First-principles data

[EAM (force field)] orthorhombic Ag5Pd4 in Immm, -1.5% biaxial strain in the (100) plane: energy relative to the unstrained cell = 4.503 meV/atom, mean in-plane stress, positive in tension = -3.069 GPa
[PET-MAD-S 1.6 (machine-learned potential)] rhombohedral SnGa2ZnO6 in R3, +3% uniaxial strain along [11-20]: energy relative to the unstrained cell = 6.899 meV/atom, uniaxial stress, positive in tension = 7.100 GPa
[PET-OMAD-S (machine-learned potential)] Pd3Au2Ga2 in C2/m, -2% uniaxial strain along [001] (remark: doubtful: it relaxed to a cell whose proportions differ from the given one's by over 8%): energy relative to the unstrained cell = 1.718 meV/atom, uniaxial stress, positive in tension = -1.390 GPa
[MACE-MPA-0 (machine-learned potential)] FeCo3Ni4 in Immm, +0.8% biaxial strain in the (100) plane: energy relative to the unstrained cell = 1.030 meV/atom, mean in-plane stress, positive in tension = 1.824 GPa
[r2SCAN] Ga2SnTe in I-42d, -1.5% uniaxial strain along [100]: energy relative to the unstrained cell = 1.050 meV/atom, uniaxial stress, positive in tension = -0.693 GPa
[MACE-MPA-0+D3(BJ) (machine-learned potential)] monoclinic PtHf2S2Se4 in Cm, -1% uniaxial strain along [001]: energy relative to the unstrained cell = 0.252 meV/atom, uniaxial stress, positive in tension = -0.362 GPa
[EAM (force field)] orthorhombic AlCuTi2 in Pmmm, -1.5% biaxial strain in the (001) plane (remark: doubtful: it relaxed to a cell whose proportions differ from the given one's by over 8%): energy relative to the unstrained cell = 2.883 meV/atom, mean in-plane stress, positive in tension = -1.859 GPa
[SevenNet-l3i5 (machine-learned potential)] orthorhombic Ba2HgSbBi in Cmc21, +0.75% biaxial strain in the (001) plane: energy relative to the unstrained cell = 0.521 meV/atom, mean in-plane stress, positive in tension = 0.272 GPa
[MACE-MPA-0 (machine-learned potential)] trigonal AlPtLaO6 in P312, -1% biaxial strain in the (10-10) plane: energy relative to the unstrained cell = 1.499 meV/atom, mean in-plane stress, positive in tension = -1.821 GPa
[PET-OMat-S (machine-learned potential)] tetragonal Fe4USi4 in I4/m, +3.6% biaxial strain in the (001) plane, other dimensions held (remark: not the ground state): energy relative to the unstrained cell = 38.15 meV/atom, mean in-plane stress, positive in tension = 11.16 GPa
[SevenNet-l3i5 (machine-learned potential)] monoclinic Sn2Pt3NiLa4 in Cm, +2% biaxial strain in the (010) plane (remark: doubtful: it relaxed to a cell whose proportions differ from the given one's by over 8%): energy relative to the unstrained cell = 5.154 meV/atom, mean in-plane stress, positive in tension = 1.715 GPa
[EAM (force field)] monoclinic Ni5Cu5Co2 in C2/m, -0.75% biaxial strain in the (001) plane: energy relative to the unstrained cell = 0.766 meV/atom, mean in-plane stress, positive in tension = -1.481 GPa
[MACE-MPA-0 (machine-learned potential)] Zr2Si in I4/mcm, +0.75% uniaxial strain along [001]: energy relative to the unstrained cell = 0.531 meV/atom, uniaxial stress, positive in tension = 1.165 GPa
[r2SCAN] rhombohedral ordered Hg0.4Zn0.6S0.4Te0.6 in R3m, -3% uniaxial strain along [1-100]: energy relative to the unstrained cell = 4.076 meV/atom, uniaxial stress, positive in tension = -1.557 GPa
[MACE-MPA-0 (machine-learned potential)] Zr3Ti3GaBi2 in P-62m, +1.6% biaxial strain in the (0001) plane: energy relative to the unstrained cell = 6.420 meV/atom, mean in-plane stress, positive in tension = 3.003 GPa
[PBEsol] monoclinic BiIn2Sb in P21/m, +1.5% biaxial strain in the (100) plane (remark: doubtful): energy relative to the unstrained cell = 2.006 meV/atom
[r²SCAN+D3(BJ)] monoclinic MgSiO3 in P21/c, +3% biaxial strain in the (100) plane, other dimensions held: energy relative to the unstrained cell = 11.96 meV/atom, mean in-plane stress, positive in tension = 5.293 GPa
[PET-MAD-S 1.6+D3(BJ) (machine-learned potential)] monoclinic HfCl4 in P2/c, +2% biaxial strain in the (001) plane: energy relative to the unstrained cell = 1.229 meV/atom, mean in-plane stress, positive in tension = 0.329 GPa
[PET-OMat-S+D3(BJ) (machine-learned potential)] triclinic C7H6ClNO4S in P-1, -1.5% uniaxial strain along [001]: energy relative to the unstrained cell = 0.027 meV/atom, uniaxial stress, positive in tension = -0.174 GPa
[r²SCAN+D3(BJ)] tetragonal Bi2OS2 in P4/nmm, -2.25% biaxial strain in the (001) plane: energy relative to the unstrained cell = 14.38 meV/atom, mean in-plane stress, positive in tension = -4.673 GPa
[CHGNet 0.3.0 (machine-learned potential)] trigonal ordered Sn0.5Si0.5O2 in P312, +3% biaxial strain in the (0001) plane, other dimensions held: energy relative to the unstrained cell = 18.41 meV/atom, mean in-plane stress, positive in tension = 4.789 GPa
[rVV10] C10H24P2O4 in C2/m, -2% uniaxial strain along [001]: energy relative to the unstrained cell = -0.139 meV/atom, uniaxial stress, positive in tension = 0.190 GPa
[LDA+SOC] tetragonal ordered LaPd2Ga0.5Al1.5 in P-4m2, -2.4% uniaxial strain along [001] (remark: doubtful): energy relative to the unstrained cell = 1.446 meV/atom
[MACE-MPA-0 (machine-learned potential)] tetragonal Ti2LaNaO6 in P4/mmm, +1.6% uniaxial strain along [110]: energy relative to the unstrained cell = 2.338 meV/atom, uniaxial stress, positive in tension = 3.910 GPa